DFT results

Formula & Symmetry & Case & Theory & Result & experimental value \\
\hline
SrZn$_{3}$In & I4mm & - & DFT (r2SCAN) & calculated bandgap 0.00 eV & - \\
Sr$_{3}$Al$_{2}$O$_{6}$ & I4/mmm & - & DFT (PBEsol) & E$_{form}$ -2.99 eV per atom & Sr3Al2O6 (Pa-3): formation enthalpy -844.79 kcal/mol (298 K) \\
In$_{3}$GaAlP$_{5}$ & Cm & at 4 GPa & hybrid DFT (HSE06) & calculated bandgap 2.08 eV & - \\
LiCd$_{2}$AlS$_{4}$ & I$\bar{4}$2m & - & PET-OMat-S+D3(BJ) (machine-learned potential) & volume 22.1 Å³/atom & - \\